hexagonal La2AgPO2 (space group P63/mmc, #194), elements: metals
functional: DFT-r2SCAN
remark: another defect is cheaper
energy of the cheapest swap of two unlike atoms: 5.67 eV

monoclinic B3AsO6 (space group C2, #5)
functional: DFT-HSE06
calculated band gap: 6.1 eV

orthorhombic Zn2SiS4 (space group Pnma, #62), (001) surface
functional: r2SCAN+rVV10
ionization potential: 6.1 eV

anhydrite (CaSO4) (space group Cmcm), (100) surface
functional: r2SCAN+rVV10
semilocal ionisation energy: 7.98 eV
semilocal electron affinity: 1.07 eV

triclinic Pb15RhS32 (space group P1, #1), (011) surface
functional: DFT-r2SCAN
surface energy: 0.3 J/m²

triclinic HfTa9O25 (space group P-1, #2)
functional: DFT-r2SCAN
remark: the magnetic order is undecided
largest atomic moment: 0.08 μB
magnetisation: 0.02 T
size of the spin polarisation at Fermi level: 54 %
lead of parallel spins over the best other order: 0.0 meV per magnetic atom

tetragonal LiHg22Cd8CmS32 (space group P-42m, #111)
functional: r2SCAN+rVV10
volume: 25 Å³ per atom

orthorhombic La2Pd4Zn3 (space group Cmce, #64)
functional: DFT-r2SCAN
shear modulus: 30 GPa
Young's modulus: 82 GPa

CdGa39N40 (space group I-4)
functional: DFT-r2SCAN
remark: the magnetic order is undecided
largest atomic moment: 0.09 μB
magnetisation: 0.01 T
size of the spin polarisation at Fermi level: 61 %

orthorhombic BiCu2SbS4 (space group Pmc21, #26)
functional: DFT-HSE06
calculated least direct gap: 1.68 eV

hexagonal TiCoAs (space group P-62m, #189)
functional: DFT-r2SCAN
calculated band gap: 0.0 eV

trigonal Rb2Au (space group P-3m1, #164), (01-12) surface
functional: r2SCAN+rVV10
surface energy: 0.2 J/m²

cubic HfNi4Cu (space group F-43m, #216)
functional: DFT-r2SCAN
density: 10.82 g/cm³
energy above competing phases: -12 meV/atom
cohesive energy: 5.16 eV/atom
states at Fermi level: 0.59 per eV per atom

eta-Ta2N3 (space group Pnma, #62), (100) surface
functional: DFT-r2SCAN
work function: 5.2 eV

monoclinic MgAu2F8 (space group P21/c, #14)
functional: DFT-r2SCAN
calculated band gap: 2.6 eV

trigonal Ti9SnS16 (space group P-3m1, #164)
functional: DFT-r2SCAN
formation energy: -1.5 eV per atom

zinc-blende boron phosphide
functional: DFT-r2SCAN
density: 2.97 g/cm³
energy above competing phases: -294 meV/atom
cohesive energy: 5.27 eV/atom
experimental value: density 2.97 g/cm³ (sphalerite, theoretical (X-ray) density), cohesive energy 5.2 eV per atom (zincblende)

HfZrO4 (space group P2/c)
functional: DFT-r2SCAN
energy above competing phases: 34 meV/atom

MoFe7As16 (space group P2/m)
functional: DFT-r2SCAN
formation energy: -0.1 eV per atom

cubic Zn2InCl5 (space group Fd-3m, #227)
functional: r2SCAN+rVV10
density: 3.24 g/cm³
energy above competing phases: 8 meV/atom
cohesive energy: 2.86 eV/atom

hexagonal Ni2SnSb (space group P-6m2, #187), (11-22) surface
functional: RPBE
adsorption energy of CO by RPBE: -1.09 eV

cubic MgHgTe2 (space group F-43m, #216)
functional: r2SCAN+rVV10
volume: 34 Å³ per atom

hexagonal RaSiC3 (space group P6/mmm, #191)
functional: DFT-r2SCAN
calculated band gap: 0.0 eV

orthorhombic BeSi4O9 (space group Ccc2, #37)
functional: DFT-r2SCAN
volume: 12 Å³ per atom

monoclinic Sr2Pb4(OH)2S5 (space group C2, #5)
functional: vdW-DF3-opt2
density: 6.16 g/cm³

rhombohedral Sn2BiTe (space group R-3m, #166)
functional: DFT-PBEsol
formation energy: -0.1 eV per atom

tetragonal Be2GeSiAs4 (space group I-4, #82)
functional: evGW0
calculated band gap: 1.6 eV

tetragonal SrGa2Te4 (space group P4/nbm, #125)
functional: r2SCAN+rVV10
density: 5.37 g/cm³
energy above competing phases: -20 meV/atom
cohesive energy: 3.45 eV/atom

monoclinic Sc3SbSe2 (space group C2/c, #15)
functional: DFT-r2SCAN
density: 5.20 g/cm³
energy above competing phases: 42 meV/atom
cohesive energy: 4.85 eV/atom
states at Fermi level: 0.52 per eV per atom

tetragonal silver sulphide (Ag2S) (space group P43212, #96)
functional: DFT-r2SCAN
formation energy: -0.1 eV per atom
experimental value: Ag2S (acanthite, P21/c): formation enthalpy -32 kJ/mol (298.15 K)

rhombohedral Pb2Sb3O9Cl (space group R-3, #148), (0001) surface
functional: HSE06, as a correction to r2SCAN+rVV10
ionisation energy by HSE06: 8.21 eV
electron affinity by HSE06 at the most stable face: 4.55 eV

rhombohedral Y5GaTe4 (space group R-3m, #166)
functional: r2SCAN+rVV10
formation energy: -1.4 eV per atom